DFT results

a mean-field microkinetic model on rev-vdW-DF2 (worse than guessing on published processes) gives thermal ALD of CoSi2 on Si-terminated CoSi2(111) from Co(CH2CHCH2)(CO)3, then SiH2Cl2 (doses: 10 Pa for 2 s then 100 Pa for 10 s, with 5 s purges) (remark: this model missed its lab check; growth from the precursor alone may be false; the model has no sink for the precursor's carbon, so any that stays limits growth; saturation is unsure, as dense layers rebuild the surface; no growth of CoSi2, with solid C favoured; that may be false, as this functional puts deposition too far uphill) a net Co gain per ALD cycle at a substrate temperature of 100 °C of 0.00 atoms/nm² and a net Si gain per ALD cycle at a substrate temperature of 100 °C of 0.00 atoms/nm².
a mean-field microkinetic model on optB88-vdW//rev-vdW-DF2 (worse than guessing on published processes) predicts that CoSi-on-CoSi(100) thermal ALD (Co/Si surface termination) with Co(iPr-dad)2, SiHCl3 and H2 dosed in that order (doses: 10 Pa for 2 s then 100 Pa for 10 s then 100 Pa for 10 s, with 5 s purges, iPr-dad: 1,4-diisopropyl-1,4-diazabutadiene) (remark: this model missed its lab check; growth from the precursor alone may be false; the model has no sink for the precursor's carbon, so any that stays limits growth; some by-products' volatility is assumed; etching; that may be false, as this functional puts deposition too far uphill; etching may be this functional's error) has a net Co gain per ALD cycle at a substrate temperature of 400 °C of -1.9 atoms/nm² and a net Si gain per ALD cycle at a substrate temperature of 400 °C of -1.9 atoms/nm².